DFT results

According to RPBE, the (0001) surface of MgRh6Si3Sb (P-6m2) has an energy of adsorption of CO (GGA-RPBE) of -2.43 eV.

According to RPBE, the (001) surface of wilkmanite (Ni3Se4) (C2/m) has an energy of adsorption of CO (GGA-RPBE) of -0.34 eV, an energy of adsorption of COOH (GGA-RPBE) of 0.34 eV and a difference in adsorption energies ΔΔE_ads(CO − COOH) at the RPBE level of -0.69 eV.

According to RPBE, the (001) facet of PdGeSb (Pbca) has an energy of adsorption of CO (GGA-RPBE) of -0.56 eV, an energy of adsorption of COOH (GGA-RPBE) of -0.10 eV and a difference in adsorption energies ΔΔE_ads(CO − COOH) at the RPBE level of -0.46 eV.

At the RPBE level, the (100) facet of ordered ZnSn$_{0.5}$Ge$_{0.5}$As$_2$ (I$\bar{4}$) (remark: relaxed again to a volume 9% larger than its try's) shows an energy of adsorption of CO (GGA-RPBE) of -0.33 eV, an energy of adsorption of H$_2$O (GGA-RPBE) of -0.44 eV and a difference in adsorption energies ΔΔE_ads(CO − H$_2$O) at the RPBE level of 0.10 eV.

According to RPBE, the (001) facet of GaRuMg (I4mm) has an energy of adsorption of CO (GGA-RPBE) of -1.15 eV.

According to RPBE, the (0001) facet of CuGeAsTe (R3m) (remark: relaxed again to a volume 9% larger than its try's) has an energy of adsorption of CO (GGA-RPBE) of -0.67 eV, an energy of adsorption of COOH (GGA-RPBE) of 0.12 eV and a difference in adsorption energies ΔΔE_ads(CO − COOH) at the RPBE level of -0.79 eV.

According to RPBE, the (100) facet of Ti$_4$CN$_3$ (I4/mmm) has an energy of adsorption of CO (GGA-RPBE) of -0.55 eV.

At the RPBE level, the (0001) facet of Ru$_7$Co (P$\bar{6}$m2) (slab: large) shows an energy of adsorption of CO (GGA-RPBE) of -1.668 eV.

At the RPBE level, the (100) facet of HfCu$_3$Te$_4$ (P$\bar{4}$3m) (remark: relaxed again to a volume 9% larger than its try's) shows an energy of adsorption of CO (GGA-RPBE) of -1.04 eV.

According to RPBE, the (010) facet of Au$_5$Pd$_6$Nb (Cmmm) has an energy of adsorption of CO (GGA-RPBE) of -0.70 eV, an energy of adsorption of COOH (GGA-RPBE) of 0.02 eV and a difference in adsorption energies ΔΔE_ads(CO − COOH) at the RPBE level of -0.72 eV.

According to RPBE, the (110) facet of RuTi$_2$ (I4/mmm) (slab: large) has an energy of adsorption of CO (GGA-RPBE) of -2.297 eV.

At the RPBE level, the (20$\bar{2}$1) facet of Ni$_6$CaSi$_4$ (P$\bar{6}$m2) shows an energy of adsorption of CO (GGA-RPBE) of -1.62 eV.

According to RPBE, the (311) surface of Ti5O (C2/c) (slab: large) has an energy of adsorption of CO (GGA-RPBE) of -3.50 eV.

At the RPBE level, Pr2Sn3Bi (Cmmm) shows an energy of adsorption of CO (GGA-RPBE) of -0.47 eV.

According to RPBE, the (0001) surface of In2BiTe (P-3m1) has an energy of adsorption of CO (GGA-RPBE) of -0.01 eV.

According to RPBE, the (100) facet of PdSbTe (P2$_1$3) has an energy of adsorption of CO (GGA-RPBE) of -0.19 eV, an energy of adsorption of COOH (GGA-RPBE) of 0.24 eV and a difference in adsorption energies ΔΔE_ads(CO − COOH) at the RPBE level of -0.43 eV.

According to RPBE, the (10$\bar{1}$0) facet of Cd$_3$Rh$_2$Ti$_3$ (P$\bar{6}$2m) has an energy of adsorption of CO (GGA-RPBE) of -1.95 eV.

At the RPBE level, the (103) facet of Ga$_9$Ru$_5$Y$_2$ (I4/mmm) shows an energy of adsorption of CO (GGA-RPBE) of -2.01 eV.

According to RPBE, the (11$\bar{2}$0) facet of Au$_3$Pd$_2$Ca (P6/mmm) has an energy of adsorption of CO (GGA-RPBE) of -0.79 eV.

At the RPBE level, the (111) surface of Gd2Mo2O7 (Fd-3m) shows an energy of adsorption of CO (GGA-RPBE) of -0.996 eV.

At the RPBE level, Sc6Pt5Ge (P2/m) shows an energy of adsorption of CO (GGA-RPBE) of -0.829 eV.

At the RPBE level, Cu$_6$Pd$_{12}$Sb (R$\bar{3}$) shows an energy of adsorption of CO (GGA-RPBE) of -1.57 eV.

At the RPBE level, the (100) facet of δ′-Ti$_2$N (I4$_1$/amd) shows an energy of adsorption of CO (GGA-RPBE) of -3.65 eV.

At the RPBE level, the (10$\bar{1}$0) facet of Bi$_3$CdZr$_5$ (P6$_3$/mcm) shows an energy of adsorption of CO (GGA-RPBE) of -2.109 eV.